{"formula": "amorphous ternary oxide containing gallium and zinc in a mole ratio of 1 to 5", "case": "O atom (bonded to 4 Zn; 2.79 Å from the defect) at interstitial H (charge -1; as H on metal; nearest metals Zn at 1.7 Å, Zn at 1.7 Å, Zn at 2.2 Å, Zn at 2.8 Å and Zn at 3.4 Å)", "xc": "LAK on r2SCAN geometries", "remark": "such values missed their lab check; a learned potential made the glass; usually not the lowest form at this charge", "¹⁷O quadrupolar coupling constant C_Q [MHz]": -1.80}